Q: What does r2SCAN meta-GGA give for BiIn₅Mg₆ in Cmmm, #65?
A: The states at the Fermi level is 0.38 per eV per atom.

Task: estimate the r2SCAN+rVV10 result for Am2(C2O4)3·6H2O in P-1.
Answer: magnetic moment 0.16 μB per atom